Calculated properties

a freestanding (011)-oriented HfO2 thin film 8 cation layers thick, cut from the ferroelectric orthorhombic Pca2_1 phase (polar axis c, with 3 × (O replaced by 2 F) on each face per 37 Å² cell) was studied in r2SCAN+rVV10 (remark: the same calculation in HSE06 missed its lab check; the k-mesh can miss a band edge), where its bulk-referenced ionization potential of the positively polarized surface equals 8.39 eV and its E_vac − E_VBM(bulk) at the negative polar surface equals 9.54 eV.
Within HSE06 on r2SCAN+rVV10 geometries, a freestanding (011)-oriented ZrO2 thin film 8 cation layers thick, cut from the ferroelectric orthorhombic Pca2_1 phase (polar axis c, with 1 × (F⁻ added on the positive face and H⁺ added on the negative face) per 38 Å² cell) (remark: this method missed its lab check; sensitive to the arrangement of H; the k-mesh can miss a band edge) is found to have a bulk-referenced ionization potential of the positively polarized surface of 9.34 eV and an E_vac − E_VBM(bulk) at the negative polar surface of 6.77 eV.
Within one-shot HSE06 on r2SCAN+rVV10 orbitals and geometries, a freestanding (100)-oriented Hf0.5Zr0.5O2 thin film 4 cation layers thick, cut from the ferroelectric orthorhombic Pca2_1 phase (polar axis c, Hf and Zr in alternate planes, in-plane lattice relaxed, with areas as cut, bare, faces named by its polarization as cut) (remark: not checked against measurements; the film left that phase as it relaxed, and what it became depends on the search; the k-mesh can miss a band edge) is found to have an ionization potential E_vac − E_VBM at the positively polarized surface of 9.26 eV, a VBM depth below the vacuum level of the negative polar face of 9.25 eV, an electron affinity (EA) on the face with positive polarisation charge of 3.40 eV, a χ (P⁻ surface) of 3.39 eV and a computed Eg (counting any surface states) of 5.86 eV.